With r2SCAN+rVV10, we obtain for α-hafnium nitride bromide (absolute temperature 600 K) a median group velocity v$_{g}$ of the heat carriers in the direction of maximum thermal conductivity of 2.1 km s⁻¹ and a median τ of heat-carrying phonons along the κ$_{max}$ direction of 3.9 ps. Calculations on RbSnIO6 (P6322) (at 300 K) with r2SCAN yield a median group velocity v$_{g}$ of the heat carriers in the direction of maximum thermal conductivity of 2.2 km s⁻¹ and a median τ of heat-carrying phonons along the κ$_{max}$ direction of 10 ps.